DFT results

* PdNiIn₃ (No. 156), (11-20)-oriented surface, 6.7 Å film: DFT-PBE (remark: doubtful: it includes the strain energy of another functional's geometry) surface energy 0.89 J/m2